Calculated properties

Task: estimate the r2SCAN+rVV10 result for a copper atom occupying an iron lattice site (Cu_{Fe}) in Mn3FeP2 (#6) (1 in 4) (remark: doubtful: it includes the strain energy of another functional's geometry).
Answer: substitution energy 0.8 eV